Computed values

| compound | symmetry | system | method | remark | result |
|---|---|---|---|---|---|
| reaction Cu(acac)2* → Cu(acac)* + acac* on Al-terminated θ-CuAl2(001) precovered with 1.6 acac per nm² | - | 1.83 nm² cell, acac: acetylacetonate | optB88-vdW//rev-vdW-DF2 | the same calculation in rev-vdW-DF2 missed its lab check on clean surfaces' barriers; the saddle has no imaginary mode on a rigid slab; the surface itself rearranges; the layer rearranges into a higher form than its reference, and a lower one may exist; the saddle is mainly another motion than the bond's breaking; the clean surface's value is doubtful | energy of the transition state less that on the clean surface, both relative to the gas 0.14 eV |
| CH3C(CH2)N adsorbed on Si-terminated CoSi2(111) precovered with 5.4 N per nm² | - | 1.12 nm² cell | rev-vdW-DF2 | the surface itself rearranges; the layer has a lower arrangement that the search missed; may include a further rebuilding of the surface; the layer is metastable | shortest bond from adsorbate C to surface Si 1.89 Å; shortest bond from adsorbate N to surface Si 1.76 Å; shortest bond from adsorbate N to surface Co 1.98 Å; longest C-H bond length within the adsorbate 1.11 Å; longest C-C bond length within the adsorbate 1.50 Å; C-N bond length within the adsorbate 1.29 Å |
| bare GaN(10-10) | - | Cl atom (bonded to Ga of the surface) of reacted SiHCl3 (split into Cl2HSi (on Ga and N) and Cl (on Ga)), coverage 1.01 per nm² | PBEsol ΔSCF on r2SCAN+rVV10 geometries | not checked against measurements; other products may be lower | core-level Cl 2p3/2 binding-energy shift (relative to Cl bonded to Si in gaseous SiHCl3) -3.02 eV |
| amorphous phase of In-Ga-Zn-O with 4:1:1 cation stoichiometry | - | Zn atom (neighbours O at 1.95, 1.96, 1.97 and 2.00 Å; nearest metal In at 3.02 Å; 2.5 Å from the defect) at interstitial H (charge +1; as a hydroxyl; nearest metals Zn at 2.5 Å, In at 2.6 Å, In at 2.6 Å, In at 3.3 Å and Zn at 3.4 Å) | r2SCAN ΔSCF | not checked against measurements; a learned potential made the glass; without the cell's charged background, about 0.2 eV higher per unit of positive charge | core-level Zn 2p binding-energy shift (relative to its element's mean in the defect-free film) -0.25 eV |
| *Ni(PF3)4 → *Ni(PF3)3 + *PF3 on the Al-terminated (10-11) facet of Ni2Al3 | - | - | r2SCAN+rVV10//rev-vdW-DF2 | this method puts whole depositions too far uphill; an adsorbate has partly split | reaction energy (each species adsorbed separately) -2.32 eV |
| β-Ga2O3 | C2/m | Cl on O's site next to N on O's site, charge +1, spin 1/2, on the O site with 3 Ga at a mean 1.91 Å and the O site with 3 Ga at a mean 1.87 Å, about C1 symmetry, nucleus: Ga with 3 O at 1.83 to 1.86 Å and 1 N at 1.89 Å, 1.89 Å from the atom with the most spin | DD-PBE0 on HSE06 geometries | the isotropic part lacks core polarization | isotropic ⁶⁹Ga hyperfine coupling a -120 MHz; axial ⁶⁹Ga hyperfine coupling b (A∥ = a + 2b) 2.89 MHz |
| otherwise H-covered diamond(111) | - | reaction Br* + H* → HBr(g) (recombinative desorption) at two neighbouring top atoms (C-Br and C-H), 0.88 nm² cell | HSE06-D3(BJ)//r2SCAN+rVV10 | a structure isn't fully relaxed; its k-points omit Γ, so the gap may be too wide | calculated gap of the thin slab with its surface states (after the step, with any gaseous product gone) 2.77 eV; highest occupied level of the slab (after the step, with any gaseous product gone, relative to vacuum) -4.34 eV; lowest unoccupied level of the slab (after the step, with any gaseous product gone, relative to vacuum) -1.57 eV |
| gas-phase dissociative electron attachment e⁻ + SbH2(OSiMe3) → SbH2⁻ + OSiMe3 | - | - | CCSD(T)//ωB97X-D3(BJ) | not checked against measurements | thermochemical threshold energy at 0 K 2.19 eV |
| amorphous phase of In-Ga-Zn-O with 1:4:1 cation stoichiometry | - | 22 non-hydroxyl O atoms (those within 4 Å of the defect) at an O vacancy holding two H (charge +2; as one H on metal and a hydroxyl; the missing O was bonded to 2 Ga and 1 Zn; nearest metals Ga at 1.9 Å, Ga at 2.2 Å, Zn at 2.6 Å, Ga at 3.0 Å and Ga at 3.6 Å) | r2SCAN meta-GGA | not checked against measurements; a learned potential made the glass; without the cell's charged background, about 0.2 eV higher per unit of positive charge | mean initial-state O 1s binding-energy shift (relative to the same atoms without the defect) 0.21 eV |
| RuAl(110) with a terrace F coverage of 1.0 nm⁻² | - | etch step *Ru + *F → RuF(g) (the Ru is an adatom, and takes F from the terrace), 1.00 nm² surface cell | r2SCAN+rVV10 | r2SCAN+rVV10's magnetism here may be an artefact | Bader charge of the reacting Al atom at the transition state 2.00 e; Bader charge of the reacting Ru atom at the transition state -0.13 e; Bader charge of the reacting F atom at the transition state -0.72 e |
| initially bare 4H-SiC(11-20), after adsorbing 7.5 S per nm² | - | removal of one surface atom as CS2(g), 1.07 nm² cell | HSE06//r2SCAN+rVV10 | not checked against measurements; an upper bound | removal energy (at the easiest site found, with any ligands taken from the surface) 4.07 eV |
| InP(110) clean surface | - | reaction WF6 → WF5* + F* (dissociative adsorption), 1.47 nm² surface cell | rev-vdW-DF2//r2SCAN+rVV10 | r2SCAN+rVV10 missed its lab check on barriers | activation barrier (from the adsorbed state) 0.85 eV; transition-state energy (relative to the separated reactants) 0.27 eV; reverse barrier 0.57 eV; overall barrier (largest rise from any state to a later one) 0.85 eV |
| 2H-MoS2 | - | pair made of a C dopant on a S site and a W dopant on a Mo site, 2H polytype, at the measured lattice, charge 0, Cs symmetry, local vibrational mode: the highest of 3, mainly a stretch of W-C | DFT (PBEsol) | - | harmonic wavenumber 642 cm-1 |
| a-In-Ga-O (cation ratio In:Ga = 2:1) | - | In atom (bonded to 5 O at 2.08 to 2.15 Å), pristine structure from quench run 8 | HSE06 on r2SCAN geometries | such values missed their lab check, which had only other elements; a learned potential made the glass | quadrupole coupling C_Q of ¹¹⁵In 237 MHz |
| interstitial F in amorphous In-Ga-Zn oxide (In:Ga:Zn = 2:3:1) | - | mean over sites | HSE06 hybrid DFT | a learned potential made the glass; not checked against measurements; a lower hop is often missed; one hop doesn't show how mobile it is | lowest single-hop barrier (charge -1, F moves to another place) 1.09 eV |
| argutite (GeO2) | - | pair made of an As dopant on a Ge site and a N dopant on an O site, charge +1, spin 1/2, about Cs symmetry, nucleus: O with 1 As at 1.85 Å and 2 Ge at 1.94 Å, 2.43 Å from the atom with the most spin | r2SCAN on HSE06 geometries | - | quadrupole coupling eQVzz/h of ¹⁷O 8.29 MHz; net spin on the atom (in its Voronoi cell) 0.002 electrons |